[r²SCAN+D3(BJ)] orthorhombic Co2S (Cmcm, #63), at 4 GPa: density of states within about 0.2 eV of the Fermi energy = 0.822 states/eV per atom
[PBEsol] rhombohedral Mg2Cu3Si (R-3m, #166): density of states within about 0.2 eV of the Fermi energy = 0.254 states/eV per atom
[TM] Ni7Cd (Fm-3m), on the lattice of Ni7Zn: density of states within about 0.2 eV of the Fermi energy = 1.109 states/eV per atom, spin polarization near EF = -67.69 %, highest spin moment of any atom = 0.510 μ_B
[r²SCAN+rVV10] TiPt6Sn (P4/mmm): density of states within about 0.2 eV of the Fermi energy = 0.315 states/eV per atom
[PBEsol] rhombohedral HfInSe2 (R-3m, #166): density of states within about 0.2 eV of the Fermi energy = 0.438 states/eV per atom, average electron speed at the Fermi level = 6.089 10⁵ m/s
[TM] orthorhombic Fe3Ni5 (Cmmm, #65): density of states within about 0.2 eV of the Fermi energy = 0.694 states/eV per atom, spin polarization near EF = -58.17 %, highest spin moment of any atom = 2.787 μ_B
[r2SCAN] tetragonal Sc3Pd2Ag (P4/mmm, #123): density of states within about 0.2 eV of the Fermi energy = 0.660 states/eV per atom
[PBEsol+SOC] tetragonal Ru8Si (I4/mmm, #139): density of states within about 0.2 eV of the Fermi energy = 0.936 states/eV per atom